DFT results

- hydrogen-covered germanium (001) 2×1 surface, reaction Si3H8(g) + H* → SiH3* + Si2H6(g) (exchange with a surface group; the molecule's Si atom gives one of its own H atoms to the leaving group, and takes the surface's) at a surface Ge atom, 2.56 nm² surface cell: HSE06-D3(BJ)//r2SCAN+rVV10 (remark: not checked against measurements; a higher saddle may lie on the way) energy barrier measured from the adsorbed state 1.92 eV, relative energy of the transition state (zero = separated reactants) 1.23 eV, E_a,rev (from adsorbed products) 2.10 eV, ΔE‡_overall, largest rise from any state to a subsequent one, desorption step included 1.92 eV
- methylated amorphous SiO2 as a model for SiOCH, with 2.8 Si–CH3 nm⁻² and 1.4 OH nm⁻², reaction O-H* + RuCpEt(CO)2 → O-RuEt(CO)2* + CpH (RuCpEt(CO)2 = dicarbonyl(cyclopentadienyl)(ethyl)ruthenium), 1.45 nm² supercell: HSE06-D3(BJ)//r2SCAN+rVV10 (remark: r2SCAN+rVV10 missed its lab check on barriers; one patch of a glass that a learned potential made; the slab may have a lower form) reaction barrier from the adsorbed state 1.37 eV, ΔE_TS (vs. separated reactants) 0.53 eV
- (2×1) Si(100) with one hydrogen atom chemisorbed on each atom of the surface dimers, etch step (*Si)2(*SiH)Si(NH2) + HF(g) → (*Si)2SiF(NH2) + *SiH2 (HF breaking the Si-Si dimer bond), 1.18 nm² surface cell: r2SCAN+rVV10 (remark: this method missed its lab check on barriers) activation energy E_a with respect to the adsorbed reactant state 1.63 eV, transition state energy E_TS referenced to the free reactants 1.04 eV, energy barrier for the reverse reaction 2.57 eV
- Pt(111) + 3.7 O nm⁻² (terrace), etch step *PtO + *O → PtO2(g) (the Pt is an adatom, and takes O from the terrace), 1.07 nm² surface cell: RPBE//r2SCAN+rVV10 (remark: not checked against measurements; its electronic state is in doubt; the path was followed in a higher electronic state) activation energy E_a 0.52 eV, reverse activation barrier relative to the adsorbed products 1.09 eV, max_(i<j) (E_j − E_i) along the reaction path, including desorption 0.65 eV
- bare Ru(0001), reaction AcOH → C2H3O2* + H* (by C-H scission; AcOH = acetic acid), 1.01 nm² cell: r2SCAN+rVV10 (remark: this method missed its lab check on barriers) reaction barrier from the adsorbed state 0.37 eV, ΔE_TS (vs. separated reactants) -0.73 eV
- bare Mo(110) surface, reaction Ru(EtCp)(dmpd) → C14H19Ru* + H* (by C-H scission; Ru(EtCp)(dmpd) = (2,4-dimethylpentadienyl)(ethylcyclopentadienyl)ruthenium), 1.12 nm² supercell: rev-vdW-DF2//r2SCAN+rVV10 (remark: r2SCAN+rVV10 missed its lab check on barriers; a lower path may exist; crowded by its periodic images; the adsorbed molecule has a nearly broken bond) reaction barrier from the adsorbed state 0.72 eV
- amorphous Al2O3 with 7.2 OH per nm², carrying the product of O-H* + WF6 → O-WF5* + HF, reaction WF5* + H2 → WHF4* + HF, 1.11 nm² cell: ωB97M-V//r2SCAN+rVV10 (remark: not checked against measurements; one patch of a glass that a learned potential made; the precursor's own reaction is doubtful; the slab has a lower form) reaction barrier from the adsorbed state 1.82 eV, ΔE_TS (vs. separated reactants) 1.64 eV, adsorbed-product state energy with respect to the isolated reactants 0.57 eV, reaction energy from the separated reactants to the separated products 1.36 eV, energy required to desorb the gaseous product 0.79 eV
- Cu2O(100) with 5.6 bridging OH/nm² (model of native copper oxide), reaction C4H12NSi* + H2O → C4H13NOSi + H* at a full inhibitor layer of bis(dimethylamino)dimethylsilane (bound by SiMe2(NMe2)2 + H* → SiC4H12N* + C2H7N; 1.4 per nm²), 1.43 nm² supercell: optB88-vdW//r2SCAN+rVV10 (remark: r2SCAN+rVV10 missed its lab check on layers' densities and losses) reaction barrier from the adsorbed state 1.73 eV, ΔE_TS (vs. separated reactants) 1.14 eV, adsorbed-product state energy with respect to the isolated reactants -0.15 eV, reaction energy from the separated reactants to the separated products 0.99 eV, energy required to desorb the gaseous product 1.14 eV
- bare C54-TiSi2(001), reaction MoCl5 → MoCl5* (between the inhibitors) at a full inhibitor layer of butylphosphonic acid (bound by BuPO3H2 → PC4H10O3* + H*; 3.8 per nm²), 1.57 nm² cell: optB88-vdW//r2SCAN+rVV10 (remark: not checked against measurements; the adsorbed precursor is ionized, so this holds only at about one per cell; the slab has a lower form; the top may be a constrained point on the way into the layer) reaction barrier from the adsorbed state 0.34 eV
- otherwise passivated Si(110):H surface, reaction CH3* + H* → CH4(g) (recombinative desorption) at two top atoms that surface each other across a trough (Si-CH3 and Ge-H), 1.25 nm² supercell: HSE06-D3(BJ)//r2SCAN+rVV10 with a ωB97M-V cluster correction (remark: r2SCAN+rVV10 missed its lab check on barriers) activation barrier (from the start of the path) 3.07 eV
- otherwise H-covered Si(001)-2×1, with one C atom just under the site, reaction Ge2H6(g) → GeH3* + GeH3* (dissociative adsorption) at the two atoms of one dimer (bare Si and bare Si), 2.36 nm² cell: r2SCAN+rVV10 (remark: this method missed its lab check on barriers; a lower path may exist) energy barrier measured from the adsorbed state 0.82 eV, relative energy of the transition state (zero = separated reactants) 0.28 eV, activation energy for the back reaction 2.96 eV, maximum uphill energy along the reaction pathway, from any state to any later one 0.82 eV
- NiCl2(10-14), ligand transfer Cl* + Al(CH3)3 → CH3* + AlCl(CH3)2, which hands CH3 to a top Ni atom (originally bonded to 5 Cl), 1.44 nm² cell: r2SCAN+rVV10 (remark: this method missed its lab check on barriers; a lower path may exist; its electronic state is in doubt; no saddle was found; the product has a lower form) energy barrier from the adsorbed state 2.30 eV, max_(i<j) (E_j − E_i) along the reaction path, including desorption 2.30 eV
- β-Si3N4(0001) substrate with reactive-site densities of 6.0 NH2/nm² and 6.0 NH/nm², reaction N-H* + N-SiH2I* → (N)2SiH2* + HI (later ligand exchange; following N-H* + SiH2I2 → N-SiH2I* + HI; the grafted Si is bonded to one NH of the surface), 1.50 nm² surface cell: rev-vdW-DF2//r2SCAN+rVV10 (remark: r2SCAN+rVV10 missed its lab check on barriers) reaction barrier 0.80 eV, E_a,rev (from adsorbed products) 0.68 eV, ΔE‡_overall, largest rise from any state to a subsequent one, desorption step included 1.03 eV
- bare TiN(100), reaction MoO2Cl2 → MoO2Cl* + Cl* (dissociative adsorption), 1.16 nm² cell: rev-vdW-DF2//r2SCAN+rVV10 (remark: r2SCAN+rVV10 missed its lab check on barriers) energy barrier measured from the adsorbed state 0.86 eV, relative energy of the transition state (zero = separated reactants) -3.29 eV, activation energy for the back reaction 0.23 eV
- hydroxylated monoclinic HfO2(-111) with 2.3×10¹⁴ cm⁻² terminal and 2.3×10¹⁴ cm⁻² bridging OH groups, reaction OH* + CF3COOH → O2CCF3* + H2O (surface group's replacement), 1.31 nm² surface cell: RPBE//r2SCAN+rVV10 (remark: not checked against measurements; a barrierless path may exist; a higher saddle may lie on the way; the saddle covers only a later part of the step; the saddle may be that of another motion) forward barrier from the beginning of the reaction path 0.06 eV, relative energy of the transition state (zero = separated reactants) -0.57 eV, E_a,rev (from adsorbed products) 0.32 eV, ΔE‡_overall, largest rise from any state to a subsequent one, desorption step included 0.41 eV
- clean Si(001)-2×1, strained by −1.5% in its plane, reaction Sn (second layer) + Si (top layer) → Sn (top layer) + Si (second layer) (direct exchange between the top two layers; the two bonded atoms swap places directly, with no adatom or vacancy to help), 2.29 nm² cell: r2SCAN+rVV10 (remark: not checked against measurements; a bare dimer is flat rather than buckled in some state; a spin crossing wasn't calculated; a structure isn't fully relaxed; its electronic state is in doubt) reaction barrier 0.93 eV, reverse activation barrier with an intermediate as starting state 1.43 eV, maximum uphill energy along the reaction pathway, from any state to any later one 0.93 eV
- bare W(110), reaction C4H10N* → C4H9N + H* at a full inhibitor layer of butylamine (bound by BuNH2 → C4H10N* + ½ H2; 6.1 per nm²), 1.48 nm² cell: RPBE//r2SCAN+rVV10 (remark: r2SCAN+rVV10 missed its lab check on layers' densities and losses) activation energy barrier 1.28 eV, ΔE_rxn to the adsorbed products 0.83 eV, ΔE_r (gaseous product desorbed) -0.63 eV, energy required to desorb the gaseous product -1.46 eV
- AlN(10-10) surface passivated with one fluorine atom on every top-layer aluminum and one hydrogen atom on every top-layer nitrogen, etch step *AlF + *NH + HF(g) → *AlF-F + *NH-H (HF splitting its H-F bond over AlF and NH), 0.93 nm² surface cell: r2SCAN+rVV10 (remark: not checked against measurements) activation energy E_a with respect to the adsorbed reactant state 1.69 eV, transition state energy E_TS referenced to the free reactants 1.12 eV, energy barrier for the reverse reaction 0.27 eV
- hydroxylated β-Ga2O3(010), with 5.8 terminal OH and 5.8 bridging OH per nm², etch step *Ga + *OH + HF(g) → *Ga-F + H2O(g) (HF turning OH into H2O), 1.37 nm² surface cell: RPBE//r2SCAN+rVV10 (remark: not checked against measurements) activation energy E_a with respect to the adsorbed reactant state 0.26 eV, transition state energy E_TS referenced to the free reactants -0.28 eV, E_a,rev (from adsorbed products) 0.37 eV
- amorphous WO3 with an OH density of 4.1 nm⁻², as a model of native W oxide, reaction O-H* + Ru(dmbd)(CO)3 → O-Ru(CO)3(dmbd·H)* (Ru(dmbd)(CO)3 = tricarbonyl(2,3-dimethylbutadiene)ruthenium), 1.46 nm² supercell: rev-vdW-DF2//r2SCAN+rVV10 (remark: r2SCAN+rVV10 missed its lab check on barriers; a lower path may exist; one patch of a glass that a learned potential made) reaction barrier from the adsorbed state 0.75 eV, ΔE_TS (vs. separated reactants) 0.05 eV
- Al(111) + 3.6 Cl nm⁻² (terrace), etch step *AlCl + *Cl → AlCl2(g) (the Al is an adatom, and takes Cl from the terrace), 1.10 nm² surface cell: r2SCAN+rVV10 (remark: not checked against measurements; another form of the site takes a further ligand with no barrier; other bonds change too; the saddle may be that of another motion) barrier height measured from the initial state of the reaction path 0.42 eV, reverse activation barrier relative to the adsorbed products 0.53 eV
- disordered RuO2 layer on Ru(0001), with 3.8 OH per nm² (a model of ruthenium's native oxide), reaction BuSH → SBu* + H* (by S-H scission; BuSH = butanethiol), 1.57 nm² cell: rev-vdW-DF2//r2SCAN+rVV10 (remark: r2SCAN+rVV10 missed its lab check on barriers; its electronic state is in doubt; one patch of a glass that a learned potential made) reaction barrier from the adsorbed state 0.31 eV, ΔE_TS (vs. separated reactants) -1.18 eV
- HfF4(100) with one added HfF4 unit, ligand transfer F* + HCl → Cl* + HF, which hands Cl to the added Hf atom (originally bonded to 6 F), 1.52 nm² cell: rev-vdW-DF2//r2SCAN+rVV10 (remark: r2SCAN+rVV10 missed its lab check on barriers) energy barrier from the adsorbed state 0.42 eV, apparent activation barrier relative to the separated reactants -0.08 eV, reverse activation barrier relative to the adsorbed products 0.09 eV, max_(i<j) (E_j − E_i) along the reaction path, including desorption 0.77 eV
- fluorinated (-111)-oriented slab of monoclinic ZrO2 with 18.0 × 10¹⁴ fluorine atoms per cm², ligand transfer F* + GaCl3 → Cl* + GaFCl2, which hands Cl to a top Zr atom (originally bonded to 5 F and 3 O), 1.33 nm² surface cell: RPBE//r2SCAN+rVV10 (remark: r2SCAN+rVV10 missed its lab check on barriers; a higher saddle may lie on the way; a lower path may exist; other bonds change too; the barrier may be largely the molecule's release from another site; the starting site has a lower form; the surface is metastable, as it has a lower form) energy barrier from the adsorbed state 0.83 eV, apparent activation barrier relative to the separated reactants 1.19 eV, reverse activation barrier relative to the adsorbed products 0.18 eV, max_(i<j) (E_j − E_i) along the reaction path, including desorption 1.19 eV